TaNb₃C₂N₂ (Pm, No. 6) / DFT (PBEsol) / near-Fermi-level density of states (DOS, window half-width ≈ 0.4 eV): 0.482 states/eV per atom
Si₂CGe (Pmn2₁, No. 31), substitutional In impurity at the Si site (3-fold site), 25% In / DFT-LDA (remark: doubtful) / near-Fermi-level density of states (DOS, window half-width ≈ 0.4 eV): 0.094 states/eV per atom
HfSSe (P-6m2) / r²SCAN+rVV10 (remark: doubtful: the average over energy may be far from the value at the Fermi level itself, and can even change the other way) / near-Fermi-level density of states (DOS, window half-width ≈ 0.4 eV): 0.125 states/eV per atom
W₂Mo₂SeTe₇ (Pm, No. 6), neutral Te-on-W antisite defect (next to 2 Mo and 6 Te), 24-atom cell / PBE+D3(BJ) / near-Fermi-level density of states (DOS, window half-width ≈ 0.4 eV): 0.382 states/eV per atom
AuAg₉In₂ (P4/mmm, No. 123), neutral Au-on-In antisite defect, 24-atom cell / DFT-LDA (remark: doubtful) / near-Fermi-level density of states (DOS, window half-width ≈ 0.4 eV): 0.270 states/eV per atom
TaFe (Pm-3m, No. 221) / DFT (PBE) / near-Fermi-level density of states (DOS, window half-width ≈ 0.4 eV): 0.807 states/eV per atom / spin polarisation in the vicinity of the Fermi level: 58.19 % / maximum atom-resolved spin moment: 1.167 Bohr magnetons / direction-averaged ωp: 5.620 eV / orientationally averaged ρλ figure of merit: 7.786 10⁻¹⁶ Ω m² / ΔE_mix vs. Im-3m Ta and Im-3m Fe: -176.1 meV atom⁻¹
TaWS₃Se (P3m1, No. 156), substitutional Nb impurity at the Ta site, 1 in 4 / DFT (PBE) / near-Fermi-level density of states (DOS, window half-width ≈ 0.4 eV): 0.347 states/eV per atom
TiNbSi₄ (Amm2, No. 38), neutral Si vacancy (site 1 of 4), 30-atom cell / rev-vdW-DF2 / near-Fermi-level density of states (DOS, window half-width ≈ 0.4 eV): 0.317 states/eV per atom
TaSiC₂ (P3m1, No. 156), substitutional P impurity at the C site (next to 3 Si and 1 Ta), 5.56% P / DFT (PBEsol) / near-Fermi-level density of states (DOS, window half-width ≈ 0.4 eV): 0.333 states/eV per atom
MoSiC₂ (P6₃mc, No. 186) / r²SCAN+rVV10 (remark: doubtful: the average over energy may be far from the value at the Fermi level itself, and can even change the other way) / near-Fermi-level density of states (DOS, window half-width ≈ 0.4 eV): 0.469 states/eV per atom
LTO La₂CuO₄, substitutional Ag impurity at the Cu site, 1 in 4 / DFT (PBE) / near-Fermi-level density of states (DOS, window half-width ≈ 0.4 eV): 0.141 states/eV per atom
Ag (Fm-3m) / DFT (PBEsol) (remark: doubtful) / near-Fermi-level density of states (DOS, window half-width ≈ 0.4 eV): 0.266 states/eV per atom
Ir₂MoWO₁₀ (Cm, No. 8) / DFT-LDA / near-Fermi-level density of states (DOS, window half-width ≈ 0.4 eV): 0.291 states/eV per atom / formation energy referenced to the Amm2 phases of IrMoO₅ and IrWO₅: -0.830 meV atom⁻¹
MgCu2-type Pt₂Y / DFT-LDA (remark: doubtful) / near-Fermi-level density of states (DOS, window half-width ≈ 0.4 eV): 0.590 states/eV per atom
Co₃NiSi₈ (Pm-3m, No. 221) / DFT (PBEsol) (remark: doubtful) / near-Fermi-level density of states (DOS, window half-width ≈ 0.4 eV): 0.302 states/eV per atom
W₄Mo (R-3m, No. 166) / DFT (r2SCAN) / near-Fermi-level density of states (DOS, window half-width ≈ 0.4 eV): 0.459 states/eV per atom